Calculations on PtSi4P4 (P1) with r2SCANh yield a calculated widest gap in the density of states around EF of 0.510 eV and a calculated energy of the lowest unoccupied state relative to the highest occupied state of 0.510 eV. Calculations on IrPt3Sb8 (R-3) with MS-B86bl yield a calculated electronic band gap of 0.00 eV.